First-principles data

Calculations on CrAlF6 (R-3) with DFT (PBEsol) yield a maximum local spin moment of 2.502 μB.
With PBEsol+SOC, we obtain for O4 V1 Zr1 (C2/m, monoclinic) a maximum local spin moment of 0.954 μB and a highest atom-resolved orbital moment mL in absolute value of 0.021 μB.